First-principles data

formula	symmetry	case	functional	remark	result	lab value
ordered Cd<sub>0.25</sub>Zn<sub>0.75</sub>O	Cm	-	SevenNet-0+D3(BJ) (machine-learned potential)	without LO-TO splitting	maximum zone-center phonon frequency (no LO-TO splitting) 525 cm⁻¹	-
C<sub>12</sub>H<sub>10</sub>Cl<sub>2</sub>CdN<sub>2</sub>O<sub>4</sub>	P-1	-	vdW-DF3-opt2	doubtful	m<sub>h</sub>* (harmonic average over directions) 1.728 mₑ	-
Hf<sub>3</sub>Zr<sub>3</sub>GeSi<sub>2</sub>	P-62m	(11-20) plane strained biaxially by +1%	DFT-HSE06	-	volume 19.8 Å³/atom	-
CeAsSb	P4/nmm	at the lattice parameters of UAsSb	DFT-HSE06	-	density of states N(E) averaged over approximately E<sub>F</sub> ± 0.4 eV 0.356 states/eV per atom	-
Cr3B2	P4/mbm	-	MACE-MPA-0 (machine-learned potential)	-	volume 8.9 Å³/atom	-
MgCd<sub>2</sub>Zn<sub>6</sub>	C2/m	-	r2SCAN+SOC	-	computed band gap E<sub>g</sub> 0.00 eV	-
Ag12In3Sn	P4/mmm	-	vdW-DF	-	density of states N(E) averaged over approximately E<sub>F</sub> ± 0.4 eV 0.320 states/eV per atom	-
Hf3VTe8	R-3m	-	rev-vdW-DF2	-	lattice constant a 7.656 Å; c 20.85 Å; density ρ 7.564 g/cm3; ⟨d<sub>NN</sub>⟩ 2.806 Å	-
Co<sub>3</sub>N	P6<sub>3</sub>22	-	DFT-PBEsol	-	lattice constant a 4.465 Å; c 4.273 Å; density ρ 8.587 g/cm3; ⟨d<sub>NN</sub>⟩ 1.847 Å; shortest bond length from Co to its first coordination sphere 1.847 Å; first-shell Co bond distance (max.) 1.847 Å	Co3N (hexagonal close-packed): density 7.92 g/cm³
beta-cristobalite SiO<sub>2</sub>	I-42d	+2.25% shear, axes [100] and [001]	DFT-r2SCAN	doubtful	m<sub>h</sub>* (harmonic average over directions) 3.168 mₑ	-
HfGe<sub>3</sub>O<sub>8</sub>	Cc	-	PET-MAD-S 1.6+D3(BJ) (machine-learned potential)	-	energy relative to the P2 ordering 6.897 meV per atom	-
ZrMoSnS<sub>6</sub>	P3m1	-	PBEsol+DMFT	-	highest long-lived on-site d-electron moment in the paramagnetic (PM) phase 0.479 Bohr magnetons; maximum instantaneous local moment of a d shell 1.928 Bohr magnetons; mass enhancement m*/m 1.440	-
SrScAgTe3	P21/m	-	DFT-PBEsol	doubtful: the gap is so narrow that the bands may be inverted	m<sub>h</sub>* (harmonic average over directions) 0.256 mₑ	-
LaAl<sub>4</sub>ScO<sub>9</sub>	Cm	-	MACE-MPA-0 (machine-learned potential)	-	heat of formation -3.16 eV/atom	-
MgPtGa	I4mm	-	DFT-PBEsol	-	B<sub>0</sub> 113 GPa	-
CuO	P42/mmc	+0.75% biaxial strain in the (110) plane	PBEsol+DMFT	-	highest long-lived on-site d-electron moment in the paramagnetic (PM) phase 0.833 Bohr magnetons; maximum instantaneous local moment of a d shell 0.937 Bohr magnetons	-